We ran SevenNet-l3i5+D3(BJ) (machine-learned potential) on Be₂YN₂Cl [P6̄m2] and found that its volume per atom is 11.6 A^3/atom.

When In₂AlSb₃ [I4̄m2] ((001) plane strained biaxially by +1%) is calculated with DFT-PBEsol, the E_strained − E_unstrained is 1.288 meV per atom and the mean biaxial stress (tension positive) is 0.626 GPa.

When simple cubic antimony is calculated with WC (remark: doubtful), the DOS near E_F (about ±0.4 eV) is 0.555 states/eV per atom.

We ran PBE+D3(BJ) on W₄Se₇Te [P3m1] ((0001) plane strained biaxially by -3%) and found that its computed E_g (direct) is 1.085 eV.